DFT results

- trigonal Ge1 Mg1 N2 (#156), substitutional In impurity at the Ge site, under +2% of biaxial strain in the (0001) plane (on the ordered crystal's own axes), 1 in 9: PBEsol lattice parameter a 3.273 Å, lattice parameter c 5.363 Å, average distance from the dopant site to its nearest neighbor 2.056 Å, change in average atomic volume 0.883 %